DFT results

compound, space group, theory, density of states N(E) averaged over approximately EF ± 0.2 eV [states/eV per atom]
ScV4Ru5, P4/mmm, r2SCAN meta-GGA, 1.108